First-principles data

According to r²SCAN+rVV10, the reaction Nb-O + NH3 → Nb-NH2 + H-O of one molecule with one Nb-O bond in Nb2O5 glass (one typical site with d(Nb–O) = 2.01 Å, CN(attacked Nb) = 5 O, CN(leaving O) = 3 Nb, ∠Nb–O–Nb = 105° and 124° to this bond, no molecule present yet) (remark: a learned potential made the glass) has a Bader charge on Nb at the site of attack of 2.76 e and a QTAIM charge of the leaving O atom of -1.18 e.